Simulation summary

Mg<sub>2</sub>As<sub>2</sub>O<sub>7</sub>·2H<sub>2</sub>O in P2<sub>1</sub>/c, monoclinic, silver at an interstitial site
functional: r2SCAN
volume that one added Ag atom takes up: 11.2 Å³
change of the cell's net moment with one Ag atom added: 0.00 μB

Zr<sub>4</sub>CuN<sub>2</sub> in Cmcm, orthorhombic, silver at an interstitial site
functional: r2SCAN
remark: with one Cu atom pushed out of its site
volume that one added Ag atom takes up: 19.6 Å³

Ca2Hf7O16 in R-3, interstitial Ag
functional: r2SCAN
volume that one added Ag atom takes up: 20.0 Å³
change of the cell's net moment with one Ag atom added: 1 μB